Computed values

crystal & space group & case & method & remark & result \\
\hline
C-type Y$_2$O$_3$ & - & N atom occupying an O lattice site, μ$_{tot}$(q = 0) = 1 μB, μ$_{tot}$(q = -1) = 0 μB & DD-r2SCAN & - & (0/−) acceptor level above the valence band 3.29 eV; (0/−) acceptor level below the conduction band 3.52 eV \\
amorphous Ga$_2$O$_3$ (a-Ga$_2$O$_3$) & - & 15 non-hydroxyl O atoms (those within 4 Å of the defect) at interstitial H (charge -1; as a hydroxyl; nearest metals Ga at 2.3 Å, Ga at 2.5 Å, Ga at 2.7 Å, Ga at 2.8 Å and Ga at 3.0 Å) & r²SCAN & not checked against measurements; a learned potential made the glass; metals trap two of the electrons; includes a lasting rearrangement of the glass; without the cell's charged background, about 0.2 eV higher per unit of positive charge & mean O 1s binding energy shift in the initial-state approximation, relative to the same atoms without the defect 0.02 eV \\
PtAl2 & Fm-3m & interstitial P, P takes a site of Pt and pushes that atom out, under 1 bar each of PH3 and H2, if no compound forms & PBEsol on rescaled r2SCAN geometries & not checked against measurements; the lowest interstitial has a host atom off its site, which may take a high barrier to reach; in the undisturbed crystal it would dissolve less, bind to vacancies much more strongly and perhaps move faster; beyond the dilute limit, so only a formal value & log₁₀ c$_{eq}$ (dissolved P atoms per host atom, T = 100 °C) 5.4; log₁₀ c$_{eq}$ (dissolved P atoms per host atom, T = 400 °C) 3.7; log₁₀ c$_{eq}$ (dissolved P atoms per host atom, T = 800 °C) 3.0 \\
4H-SiC & P63mc & Cl on C's site next to interstitial F, on the quasi-cubic site of C, net spin 0 μB at charge +2 and 1 μB at charge +1 & DD-r2SCAN & such barriers missed their lab check, and real ones can be far lower & classical activation energy for hole capture at charge +1, from the CC diagram 1.40 eV; E$_b$ (Marcus), hole capture, q = +1 1.31 eV \\
dissociation of adsorbed O$_2$ into 2 adsorbed O on Ir(211) precovered with 1.6 MeCp per nm² & - & in-plane cell area 1.82 nm² & r2SCAN+rVV10//rev-vdW-DF2 & the same calculation in rev-vdW-DF2 missed its lab check on clean surfaces' barriers; an adsorbed state may be short-lived; no saddle was found on the path & E$_a$ along the proposed path (from the adsorbed reactant) 0.00 eV \\
bare cubic TaN(100), distorted & - & N atom (bonded to 3 H, and to Ta of the surface) of intact adsorbed NH3, coverage 0.65 per nm² & r2SCAN+rVV10 & the thin slab distorts; the surface is metastable, as it has a lower form & bond length d(N-H) 1.02 Å; r(N_ads–Ta_surf) 2.27 Å; height z (z = 0 at the top heavy atom of the adsorbate-free surface) 1.6 Å \\
bilayer of ZrSSe (S-Zr-Se from the bottom) in AbC AcB stacking & - & stacking order: bottom → top, anions: uppercase & r2SCAN+rVV10 & not checked against measurements & E$_{VBM}$(Γ) − E$_{vac}$ (top side) -6.252 eV; share of the VBM partial charge density in layer 1 from the bottom 25 %; share of the VBM partial charge density in layer 2 from the bottom 75 %; M-valley conduction band edge E$_c$ relative to the vacuum level on the upper side -5.242 eV; projected weight of the lowest-energy conduction band state on layer 1 from the bottom 70 %; projected weight of the lowest-energy conduction band state on layer 2 from the bottom 30 % \\
As monovacancy near the interface of Al$_2$O$_3$-capped, In-terminated InAs(001) & - & 8.2 Å into the InAs from interface 2, the lower cation-terminated (001) face of InAs against Al2O3, at a site bonded to 4 In & HISS & one site in one model; shallow levels aren't counted & stable defect charge at E$_F$ − E$_V$ = 0, with E$_V$ that of InAs 3 e; thermodynamically stable charge state at E$_F$ = E$_{CBM}$ in InAs 1 e \\
clean Al(111) surface & - & Cu atom (in C5H7CuO2; bonded to O, and to 3 Al of the surface) of the adsorbed product of the step Cu(acac)2 → Cu(acac)* + acac*, adsorbed at an areal density of 0.91/nm² & r2SCAN on r2SCAN+rVV10 geometries & the product may have lower forms & Bader charge on Cu in the ground state -0.68 e; final-state Bader charge of Cu, including the core-hole charge -0.19 e; number of electrons gained by the adsorbate on core-hole formation from Bader analysis, which overestimates the charge transfer 0.56 \\
oxygen vacancy (V_O) close to the interface between amorphous HfO$_2$ and amorphous SiO$_2$ (model 2) & - & 1.2 Å into the amorphous SiO2 from interface 1, total charge 0, reaction: Si-Si + HF → Si-F + H-Si & r²SCAN & one path at one site in one model; an end point may not be fully relaxed; may include a change elsewhere in the stack; the reactants have a lower arrangement; not checked against measurements & relative energy of the initial state (zero: separated neutral site and HF gas molecule) -0.39 eV \\
initially bare Au(100), after adsorbing 5.9 I per nm² & - & 1.34 nm² cell & r2SCAN+rVV10 & from a provisional projection & initial mean ICOHP of intact Au–Au backbonds, surface Au later bonded to 1 added I -0.71 eV; avg. ICOHP (Au–Au back bonds, intact), after modification, surface Au bound to 1 added I -0.67 eV \\
amorphous InGaZnO$_4$ with a surface OH density of 6.9 nm⁻² & - & band of the Ga-O stretch of OH bonded to Ga and Mo (one mode per cell) at the reacting site before the step O-H* + O-MoO2Cl* → (O)2MoO2* + HCl (earlier: MoO2Cl2 binds at O-H and loses Cl as HCl), in-plane cell area of 1.2 nm² & r2SCAN+rVV10 & one small patch, and a learned potential made the glass & mean bond length ⟨r⟩ of the stretching bonds 1.856 Å; axial component of the bond's Cartesian interatomic force constant 13.0 eV/Å² \\
amorphous ZnSnO3 & - & reaction Zn-O + NH3 → Zn-NH2 + H-O of one molecule with one Zn-O bond, at one 2.1 Å bond picked as typical, with the attacked Zn bonded to 6 O, and the leaving O to 3 Zn and 1 Sn at angles of 89°, 107° and 148° to the bond & r2SCAN+rVV10 & not checked against measurements; a learned potential made the glass; other bonds change too; the search is unsure in glasses with a metal; the energy may include a settling of the glass & relative energy ΔE of the reactant complex (free gas + empty glass = 0) 1.06 eV \\
TiAl & P4/mmm & free-standing 0.56 nm diameter [100] nanowire, indices of the four-atom cell, 6 atoms per repeat, as Al3Ti3 & PBEsol on rescaled r2SCAN geometries & functionals differ widely on its moments & largest local magnetic moment on any atom 0.48 μB; minimum local magnetic moment (negative if antiparallel to the largest) -0.02 μB; Σμ_i over all atoms in the 6-atom cell 1.03 μB \\
interstitial O near the interface of monoclinic ZrO2(001) on amorphous SiO2 & - & 3.6 Å into the monoclinic ZrO2 from interface 1, bonded to 1 O + 3 Zr at charge +2, bonded to 3 Zr at charge -2 & r²SCAN & one site in one model; includes a wider rearrangement of the stack; the defect moves or rebonds away from this site; its depth differs with its charge; the same calculation in HSE06 missed its lab check & trap level E$_t$(0/-2) above E$_V$ of monoclinic ZrO$_2$ 0.97 eV \\
ferroelectric orthorhombic HfO$_2$ & - & Ti atom occupying a Hf lattice site, charge +2, spin 1, about C1 symmetry, nucleus: Ti with 7 O at 1.91 to 2.25 Å, part of the defect, 2.25 Å from the atom with the most spin & HSE & transition-metal guests' couplings missed their lab check; a lower, rearranged state exists; much of the isotropic part may be the PAW potential's error; the electron may be partly the host's own; the orbital term is left out, and may be large & smallest-magnitude principal value of the ⁴⁷Ti hyperfine tensor 3.17 MHz; principal value of A(⁴⁷Ti) with the second-largest magnitude 3.34 MHz; largest-magnitude principal value of the ⁴⁷Ti hyperfine tensor 3.59 MHz; core correction A$_{1c}$ to the isotropic ⁴⁷Ti HFCC -1.51 MHz \\
MgZnO2 & Pmc21 & Si on Zn's site, an ordered alloy & r2SCAN with HSE06 band edges & a further charge may be stable & highest stable defect charge state 2 e; minimum stable charge state 1 e \\
amorphous indium gallium oxide with an atomic In:Ga ratio of 1:2 & - & In atom (neighbours O at 2.12, 2.13, 2.17, 2.19 and 2.22 Å; H at 2.05 Å; nearest metal In at 2.97 Å; 2.05 Å from the defect) at an O vacancy holding one H (charge 0; as H on metal; the missing O was bonded to 2 In and 2 Ga; nearest metals Ga at 1.8 Å, In at 2.0 Å, In at 2.3 Å, Ga at 2.5 Å and Ga at 3.7 Å) & LAK on r2SCAN geometries & a learned potential made the glass; it may ionize in a larger cell; this form is never the stable one in HSE06 & integrated s spin density within the atom's PAW sphere 0.004 electrons; p contribution to the atom's net spin in its projector augmented-wave (PAW) sphere 0.004 electrons; atomic d spin population ρ$_d$ within the PAW radius 0.002 electrons \\
atomic fluorine adsorbed on the aluminum-terminated (110) surface of Al$_3$Ti & - & 1.4 F atoms per nm², energetically preferred site & RPBE on rescaled rev-vdW-DF2 geometries & the same calculation in rev-vdW-DF2 missed its lab check on pure metals & reaction energy of HF(g) → F* + ½ H$_2$(g), negative if exothermic -1.26 eV \\
amorphous indium gallium oxide with an atomic In:Ga ratio of 1:5 & - & O atom (bonded to 1 In and 2 Ga at 1.84 to 2.13 Å), melt-quench model no. 6, without defects & r2SCAN with semicore states & such values missed their lab check; a learned potential made the glass & ¹⁷O NMR quadrupolar coupling parameter C_Q 5.47 MHz \\
elementary step SiH$_3$Cl* → SiH$_3$* + Cl* on the Si termination of tetragonal WSi$_2$(112) at 6.4 nm⁻² Br precoverage & - & in-plane cell area 1.24 nm² & RPBE//rev-vdW-DF2 & the layer has a lower arrangement that the search missed; the surface itself rearranges; the layer rearranges into a higher form than its reference, and a lower one may exist; it binds differently on the clean surface & coverage-induced shift of the transition-state energy from its clean-surface value, both relative to the gas phase 2.32 eV \\
hexagonal Ti$_2$AlN & P6$_3$/mmc & interstitial Cl ($\mathrm{Cl_{i}}$) diffusion, slowest axis ∥ [001] & PBEsol + harmonic transition-state theory on rescaled r2SCAN geometries and vibrations & not checked against measurements; one saddle of the network is mostly a move of host atoms, with an assumed prefactor; most of the impurity would be trapped at vacancies, so a measured diffusivity would be lower & common logarithm of the diffusion constant in m² s⁻¹ at 100 °C -73.6; common logarithm of the diffusion constant in m² s⁻¹ at 400 °C -42.9; common logarithm of the diffusion constant in m² s⁻¹ at 800 °C -28.7; Arrhenius activation energy E$_a$ of diffusion at 400 °C 5.09 eV; log₁₀[D₀/(m² s⁻¹)] at 400 °C -4.7 \\
first transition state in the aqueous cleavage of the Ti-O bond of TiF3-OSi(OH)3 (a cluster model of a silicate of Ti) by H2O2 (keeping its O-O bond) & - & 3 further explicit waters, etchant at 1 mol/L, a path on which the metal first binds the new group; at this point: Ti-O forms & ωB97M-V/SMD//B3LYP-D4 & - & Ti(central)–O(leaving) Wiberg index 1; net atomic charge of the titanium centre from intrinsic atomic orbitals 1.65 e; IAO partial charge of the leaving oxygen atom -0.86 e; WBI(Ti–O, forming) 0.04 \\
clean Mo(110) surface & - & band of the Mo-C stretch of CH bonded to two C and Mo (mixed with the symmetric Mo-C stretch of CH bonded to two C and two Mo; one mode per cell) at the reacting site after the step C5H5* → C5H4* + H* (earlier: Cp is adsorbed alone), in-plane cell area of 1.1 nm² & r2SCAN+rVV10 & not checked against measurements; the product may have lower forms & infrared intensity per cell for polarization perpendicular to the surface 0.4 km/mol \\
β-Si3N4 & P63/m & vacancy of Si next to interstitial H, net spin 1 μB at charge 0 and 0 μB at charge -1 & HSE & from an extrapolated curve; such values missed their lab check & E$_{rel}$ (q = 0, from the q = -1 geometry) 0.80 eV; Huang–Rhys factor on the q = 0 potential energy surface, starting from the q = -1 structure 10 \\
tungstenite (WS$_2$) & P6$_3$/mmc & N atom occupying a S lattice site complexed with a C atom occupying a S lattice site, 2H polytype, at the measured lattice, charge -1, C3v symmetry, atom: the defect's C, with 1 N and 3 W as neighbours & r²SCAN & - & largest wavenumber from the one-atom partial Hessian (rest of the lattice frozen) 743 cm-1; ν̃_E (intermediate-stiffness axis, all other atoms fixed) 739 cm-1; single-atom vibrational frequency in the softest direction with all other atoms frozen 570 cm-1 \\
tetragonal MoSi$_2$ & I4/mmm & vacancy-assisted Os migration, substituting for Mo, as a complex with a vacant Mo site & r²SCAN & - & net Bader charge of the Os atom in the transition state -1.25 e; m_Os at the TS 0 μB; relaxation volume ΔV$_{rel}$ at the transition state 5.7 Å^3; shortest Os-Si interatomic distance at the saddle point 2.54 Å; shortest Os-Mo interatomic distance at the saddle point 3.10 Å \\
insertion reaction MoO$_2$Cl$_2$ + GeH$_2$ → MoO$_2$(GeH$_2$Cl)Cl in the gas phase & - & - & ωB97X-D3(BJ) & - & entropy of reaction at 298 K and 1 bar -141.7 J/(mol K); reaction zero-point energy change ΔE$_{ZPE}$ 13.2 kJ/mol \\
(0001)-oriented α-Al$_2$O$_3$ with a hydroxylated surface (15.3 bridging OH sites/nm²) & - & band of the O-H stretch of OH bonded to two Al (the lower in wavenumber of 2 such; one mode per cell) at the reacting site before the step O-H* + RuCp2 → O-Ru(C5H5)* + CpH, in-plane cell area of 1.4 nm² & r2SCAN+rVV10 & not checked against measurements & infrared intensity per cell for polarization perpendicular to the surface 7.3 km/mol \\
hydroxylated hexagonal La$_2$O$_3$(0001) with a surface OH concentration of 10.0 × 10¹⁴ cm⁻² & - & surface O atom (bonded to H and 2 La, and to In of the adsorbate; donating an H bond to O; 0.2 Å above the adsorbate-free surface's top heavy atom) beside the adsorbed product of the step O-H* + InMe3 → O-InMe2* + CH4, adsorbed at an areal density of 0.83/nm² & HSE06 ΔSCF on r2SCAN+rVV10 geometries & its lab check passed, but had no case like this; one of several forms of this termination; the surface is metastable, as it has a lower form; the product may have lower forms; a little less sure, as it converged slowly & binding energy E$_b$ of the oxygen 1s level with respect to the vacuum level of the surface without adsorbates (calibrated to one measured line) 534.38 eV \\
the gas-phase ligand exchange RuOF4 + AlH(CH3)2 → RuH(O)F3 + Al(CH3)2F & - & - & r2SCAN-D4//ωB97X-D3(BJ) & not checked against measurements; a species has a lower, rearranged form & enthalpy of reaction at 298 K -209.8 kJ/mol \\
freestanding (010)-oriented monoclinic ZrO$_2$ (P21/c) thin film with a thickness of 6 cation layers & - & H$_2$O uptake: 2 per 27 Å² per face & r2SCAN+rVV10 & not checked against measurements & bulk-referenced out-of-plane strain between cation planes 1 and 2 (labeled from the surface, two-face average) 0.3 %; bulk-referenced out-of-plane strain between cation planes 2 and 3 (labeled from the surface, two-face average) 0.1 %; bulk-referenced out-of-plane strain between cation planes 3 and 4 (labeled from the surface, two-face average) 0.0 % \\